Computed values

- monoclinic ZrO2 (P21/c), Cr on Zr's site, charge -2, spin 2, about C1 symmetry, nucleus: O with 3 Zr at 2.06 to 2.18 Å, 2.8 Å from the atom with the most spin: r2SCAN on HSE06 geometries ¹⁷O NQCC 0.67 MHz, net spin within the atom's Voronoi cell 0.025 electrons
- monoclinic hafnium oxide (P2_1/c, no. 14), Ta_{Hf}–H_{i} complex, charge -1, spin 1/2, about C1 symmetry, nucleus: O with 2 Hf at 2.02 to 2.12 Å and 1 Ta at 2.07 Å, 2.07 Å from the atom with the most spin: r2SCAN on HSE06 geometries ¹⁷O NQCC -1.18 MHz, net spin within the atom's Voronoi cell 0.039 electrons
- cubic yttrium oxide (Ia-3, no. 206), Zr_{Y}–Zr_{Y} complex, charge -1, spin 1/2, on the Y site with 6 O at a mean 2.28 Å and the Y site with 6 O at a mean 2.28 Å, about C1 symmetry, nucleus: O with 2 Zr at 2.16 to 2.33 Å and 2 Y at 2.27 to 2.30 Å, 2.16 Å from the atom with the most spin: r2SCAN on HSE06 geometries ¹⁷O NQCC -0.86 MHz, net spin within the atom's Voronoi cell 0.053 electrons
- beta-gallium oxide (C2/m, no. 12), Fe_{Ga}–In_{Ga} complex, charge 0, spin 5/2, on the Ga site with 6 O at a mean 2.00 Å and the Ga site with 6 O at a mean 2.00 Å, about C1 symmetry, nucleus: O with 3 Ga at 1.86 to 2.07 Å and 1 Fe at 2.10 Å, 2.1 Å from the atom with the most spin: r2SCAN on HSE06 geometries ¹⁷O NQCC -2.59 MHz, net spin within the atom's Voronoi cell 0.082 electrons